Computed values

formula, space group, system, method, remark, result
clean AlN(10-10), -, "adsorbed product of the step Si2Cl6 → SiCl3* + SiCl3* (SiCl3 = trichlorosilyl), θ = 1.08 nm⁻²", r2SCAN on r2SCAN+rVV10 geometries, the product may have lower forms, "vacuum level (VL) shift due to the adsorbate, referenced to the adsorbate-free surface 0.42 eV"
diffusion of the pair of substitutional Nb and a vacancy on Al sites along the Σ3 (111)[1-10] symmetric tilt grain boundary in CsCl-type IrAl, -, -, r²SCAN, not checked against measurements, segregation energy of the defect from the IrAl lattice interior (negative = trapped at the boundary) -0.58 eV
clean Ta(110), -, "reaction SiH3(NiPr2) → SiH3* + NiPr2* (dissociative adsorption), 1.23 nm² slab cell", RPBE//r2SCAN+rVV10, r2SCAN+rVV10 missed its lab check on barriers; a barrierless path may exist; a lower path may exist; other bonds change too, "Ea,rev 1.22 eV"
monoclinic ZrO2, P21/c, "F on O's site next to Hf on Zr's site, charge 0, spin 1/2, on the O site with 3 Zr at a mean 2.09 Å, about C1 symmetry, nucleus: Zr with 7 O at 2.09 to 2.28 Å, 3.37 Å from the atom with the most spin", HSE06, not checked against measurements, quadrupole interaction constant eQV_zz/h for zirconium-91 -20.1 MHz; asymmetry parameter of the electric-field-gradient (EFG) tensor 0.16
monoclinic Ga2O3, -, "Zn-for-Ga substitution (Zn_Ga), on Ga bonded to 4 O at 1.84 Å on average, magnetization 2 μB per cell at charge +1 and 1 μB per cell at charge 0, not the lowest-energy form at charge 0", HSE06, the host also self-traps holes; such energies were too low in their lab check, optical ionization energy (vertical) for hole detrapping from charge +1 2.01 eV
4H-CSi, "P6_3mc, hexagonal", "Be-for-Si substitution (Be_Si), 4H polytype, charge 0, spin 1, on the hexagonal site of Si, about Cs symmetry, nucleus: Si with 4 C at 1.87 to 1.90 Å, 1.87 Å from the atom with the most spin, mean of 2 alike, the higher in isotropic coupling's size of 2 such", DD-PBE0 on HSE06 geometries, -, integrated spin magnetization in the atom's Voronoi volume 0.008 electrons
amorphous InGaZnO4 with 6.9 OH/nm², -, "band of the In-O stretch of O bonded to two Ga and In (mixed with the Ga-O stretch of O bonded to two Ga and In; skeletal bend at Ga bonded to five O; one mode per cell) at the reacting site before the step O-GaMe2* + H2O → O-GaMe(OH)* + CH4 (earlier: GaMe3 binds at O-H and loses Me as CH4), lateral cell size 1.2 nm²", rev-vdW-DF2, "not checked against measurements; one small patch, and a learned potential made the glass", out-of-plane IR intensity per cell 98 km/mol
zinc-blende InP, F-43m, "O on P's site next to Si on In's site, charge 0, Cs symmetry, local vibrational mode: the 5th highest of 8, mostly of atoms other than the defect's O and Si, in a phonon gap", r²SCAN, "its lab check passed, but had no case like this", harmonic wavenumber ν̃ 286 cm⁻¹; harmonic frequency ω with the defect oxygen atom labeled as ¹⁸O instead of ¹⁶O 285 cm⁻¹; harmonic wavenumber for ²⁸Si → ³⁰Si isotopic substitution at the Si atom of the defect 285 cm⁻¹
the aqueous reaction S(O)2(OH)(OOH) + SiH(OH)3 → H2SO4 + Si(OH)4, -, "undissociated molecules at 1 mol/L in pure water, no explicit solvent", PBE0-D3(BJ)/SMD//B3LYP-D4, checked against only a few measurements, ΔrG(25 °C) -462.2 kJ/mol
Al2Cu, "I4/mcm, tetragonal", "La-for-Cu substitution (La_Cu), element-rich limits at μi = μi(pure element) or where a vacancy formation energy reaches zero, other compounds neglected", PBEsol on r2SCAN geometries, "not checked against measurements; the whole cell distorts, so it may depend on the cell's size", heat of solution of bulk lanthanum at the Cu-rich limit 3.16 eV; heat of solution of bulk lanthanum at the Al-rich limit 2.64 eV
O adatom on Ru(0001) already carrying 5.9 CH3 species/nm², -, simulation cell of 1.02 nm² in the surface plane, RPBE//rev-vdW-DF2, the same calculation in rev-vdW-DF2 missed its lab check on clean surfaces, ΔE_form (ref. H2O(g) and H2(g)) -0.02 eV; shift in adsorption energy vs. the clean surface (positive if weaker) 0.16 eV
Si–Ge bond cleavage in Si(GeH3)(OH)F-GeH3 (a cluster model of SiGe) by HF2⁻ in aqueous solution, -, "plus 3 explicit H2O, etchant conc. 1 M, proceeding associatively", r2SCAN-D4/SMD//B3LYP-D4, this method missed its lab check, "G_rel of the reactant complex (RC) at 25 °C, with the infinitely separated reactants set to zero 11.1 kJ/mol; Gibbs free energy of the first transition state (Si-F bond formation) relative to the separated reactants at 25 °C 21.5 kJ/mol; ΔG for forming the first intermediate, an adduct, from the separate reactants at 25 °C 2.7 kJ/mol; second-intermediate free energy referenced to the free reactants (bond broken, entering group bonded to the centre, 25 °C) 16.8 kJ/mol; ΔG‡ for H transfer via TS3 measured from the separated reactants at 25 °C 10.9 kJ/mol; Gibbs free energy change from the separated reactants to the product complex at 25 °C -107.3 kJ/mol"
AlCTa2, "P6_3/mmc, hexagonal", Be-for-C substitution (Be_C), optB86b-vdW on r2SCAN geometries, not checked against measurements, solution energy of Be relative to bulk Be and diamond 2.44 eV
Ru(CO)5 adsorbed on the Al-terminated RuAl(100) surface pre-covered by 16.1 H nm⁻², -, simulation cell of 1.61 nm² in the surface plane, rev-vdW-DF2, -, "shortest Ru-Al distance (adsorbate Ru, surface Al) 2.71 angstrom; shortest C-Al distance (adsorbate C, surface Al) 2.14 angstrom; shortest C-Ru distance (adsorbate C, surface Ru) 2.08 angstrom; shortest O-Al distance (adsorbate O, surface Al) 1.96 angstrom; maximum Ru–C bond distance in the adsorbate 2.09 angstrom; maximum C–O bond distance in the adsorbate 1.44 angstrom"
"2×1-reconstructed Ge(001), otherwise H-terminated", -, "reaction Ge2H6(g) → GeH3* + GeH3* (dissociative adsorption; GeH3 goes to the Ge atom and GeH3 to the Sn atom) at neighbouring atoms of two dimers in one row (bare Ge and bare Sn), 2.56 nm² slab cell", transition-state theory on rev-vdW-DF2//r2SCAN+rVV10, r2SCAN+rVV10 missed its lab check on barriers; a lower path may exist, "common logarithm of the barrier-crossing frequency per free site, in s⁻¹, from the gas at 1 Torr and 300 °C -2.6; common logarithm of the barrier-crossing frequency per free site, in s⁻¹, from the gas at 1 Torr and 400 °C -2.1; common logarithm of the barrier-crossing frequency per free site, in s⁻¹, from the gas at 1 Torr and 500 °C -1.6; log10 k_ads→TS (k in s⁻¹) at 300 °C 4.8; log10 k_ads→TS (k in s⁻¹) at 400 °C 5.9; log10 k_ads→TS (k in s⁻¹) at 500 °C 6.7"
NbSi2, "P6_222, hexagonal", "Co impurity, element-rich limits at μi = μi(pure element) or where a vacancy formation energy reaches zero, other compounds neglected", r²SCAN, this method missed its lab check, "Q (V_Si mechanism, equilibrium, Nb-rich, from the most stable site) 2.20 eV; activation energy for Si-vacancy-mediated diffusion at equilibrium under Si-rich conditions, referenced to the most stable site 3.52 eV"
bixbyite In2O3, "Ia-3, cubic", "F-for-O substitution paired with an In vacancy (F_O–V_In), 6-fold O-coordinated In site, mean distance 2.19 Å, total magnetic moment 1 μB for q = +1 and 0 μB for q = 0", HISS, one charge is never the lowest (negative U); the host also self-traps holes; such values missed their lab check, classical (Franck-Condon) emission energy for radiative hole capture at charge 0 0.76 eV
amorphous 4:1:1 indium-gallium-zinc oxide, -, "Ga atom (bonded to 4 O; 3.01 Å from the defect) at an O vacancy holding one H (charge +1; as H on metal; the missing O was bonded to 4 In; nearest metals In at 2.1 Å, In at 2.3 Å, In at 2.5 Å, In at 2.6 Å and Ga at 3.3 Å)", r²SCAN, such values missed their lab check; a learned potential made the glass, gallium-71 quadrupolar coupling C_Q 13.4 MHz; EFG tensor asymmetry 0.47
bare (0001) surface of β-Si3N4 in a reconstructed form, -, "one impact of a neutral 50 eV Ar atom, normal incidence, impact line 0.67 Å from a N atom 0.5 Å below the top and 1.64 Å from a Si atom 0.9 Å below the top, slab at 0 K", r2SCAN molecular dynamics, "not checked against measurements; one trajectory, not a mean", "number of lost slab bonds between the atoms that remain, after relaxing 5; bond formation count in the slab between the remaining atoms, after relaxing 4"
"freestanding (010)-oriented Hf0.5Zr0.5O2 thin film 6 cation layers thick, cut from the ferroelectric orthorhombic Pca2_1 phase", -, "polar axis c, Hf and Zr in alternate planes, 2×1 cell, bare, doped with 1 Ge for Hf per 53 Å² cell, dopants in the second cation layer", LDA on r2SCAN+rVV10 geometries, the same calculation in r2SCAN+rVV10 missed its lab check, "Ge segregation energy from the middle of the slab, negative values favourable -0.548 eV per Ge"
non-crystalline Ga-Zn oxide of metal composition Ga:Zn = 2:1, -, "Ga atom (with a share of the trapped electrons; neighbours O at 1.87, 1.90 and 1.93 Å; nearest metal Ga at 2.46 Å; 3.48 Å from the defect) at an O vacancy holding one H (charge -1; as H on metal; the missing O was bonded to 2 Ga and 1 Zn; nearest metals Ga at 1.6 Å, Zn at 1.8 Å, Ga at 3.1 Å, Zn at 3.4 Å and Ga at 3.5 Å)", LAK on r2SCAN geometries, such values missed their lab check; a learned potential made the glass; metals trap two of the electrons, gallium-71 quadrupolar coupling C_Q -26.0 MHz; EFG tensor asymmetry 0.72
Ti substituting for Al at the Σ7 (321)[-111] symmetric tilt grain boundary in CsCl-type NiAl, -, 1.09 solute atoms per nm², RPBE, not checked against measurements, minimum E_seg with respect to an equivalent bulk NiAl site (negative if bound) -0.28 eV
"hydroxylated α-Al2O3(1-102), with 4.1 terminal OH and 4.1 bridging OH per nm²", -, "band of the O-H stretch of hydrogen-bonded OH bonded to three Al (the highest in wavenumber of 3 such; one mode per cell) at the reacting site after the step O-H* + SiMe3(NMe2) → O-SiMe3* + HNMe2, 1.2 nm² cell", rev-vdW-DF2, not checked against measurements; the product may have lower forms, out-of-plane IR intensity per cell 290 km/mol
wurtzite GaN, -, "P-for-N substitution paired with a Sc-for-Ga substitution (P_N–Sc_Ga), spin-polarized, total moment 1 μB at charge state +1 and 0 μB at charge state 0", HISS, the pair isn't bound at some charges; this method missed its lab check, E(+/0) - E_VBM 0.55 eV; E_CBM - E(+/0) 3.51 eV